First-principles data

low-density a-InGaZnO4 (ρ = 5.24 g/cm³), O atom (bonded to 2 In and 2 Zn; 3.02 Å from the defect) at an O vacancy (charge +2; the missing O was bonded to 1 Ga and 2 Zn; nearest metals Zn at 2.1 Å, Zn at 3.1 Å, Zn at 3.3 Å, Zn at 3.4 Å and In at 3.4 Å) by r²SCAN (remark: not checked against measurements; a learned potential made the glass; includes a lasting rearrangement of the glass; without the cell's charged background, about 0.2 eV higher per unit of positive charge; with the core hole its sign may differ) => O 1s binding energy shift without final-state effects, relative to the O average in the defect-free film 0.69 eV, O 1s binding energy shift without final-state effects, relative to the same atom in the absence of the defect 0.81 eV